r²SCAN+rVV10 predicts that Ta7TlTe2 [P4/mmm] has a net magnetic moment of 0.00 μB/atom. DFT (r2SCAN) gives FeIn2 [P4/mmm] a net magnetic moment of 0.00 μB/atom.